First-principles data

RPBE gives the (101) surface of tricobalt phosphide (Co<sub>3</sub>P) [No. 82] (slab: large) an adsorption energy of O by RPBE of -0.09 eV.